α-quartz SiO2 in P3221, S on O's site next to a vacancy of Si, charge 0 / r²SCAN / Bader charge of one O atom 1.5 Å from the defect center -1.38 e / Bader charge of one O atom 1.8 Å from the defect center -1.37 e / Bader charge of one Si atom 2.0 Å from the defect center 3.13 e / Bader charge of one O atom 2.0 Å from the defect center -1.59 e / Bader charge of one O atom 2.8 Å from the defect center -1.60 e / Bader charge of one O atom 3.0 Å from the defect center -1.61 e
bare amorphous Al2O3, surface O atom (bonded to H and 2 Al; level with the adsorbate-free surface's top heavy atom) beside reacted H2S (split into SH (on Al) and H (on O)), coverage 0.90 per nm² / r2SCAN on r2SCAN+rVV10 geometries (remark: one small patch, and a learned potential made the glass; other products may be lower) / ground-state Bader charge of O -1.49 e / QTAIM charge of O in the presence of the core hole, including the hole's charge -0.89 e
bare monoclinic HfO2(-111), surface O atom (bonded to 3 Hf, and to Hf of the adsorbate; 0.4 Å below the adsorbate-free surface's top heavy atom) beside intact adsorbed HfCl4, coverage 0.76 per nm² / r2SCAN on r2SCAN+rVV10 geometries (remark: partly dissociated, with a bond stretched by over 18%) / ground-state Bader charge of O -1.33 e / QTAIM charge of O in the presence of the core hole, including the hole's charge -0.82 e
rutile SnO2 in P42/mnm, In on Sn's site next to Sb on Sn's site, charge 0, atom: O with 1 Sb at 1.96 Å, 1 Sn at 2.06 Å and 1 In at 2.19 Å, 2.0 Å from the defect / r²SCAN / ground-state Bader charge of O -1.28 e / O Bader charge variation ΔQ with respect to the perfect lattice 0.01 e